Compound & Space group & Functional & Calculated least direct gap [eV] \\
\hline
Li$_{3}$MgBiTe & R3m & HSE06 & 1.84 \\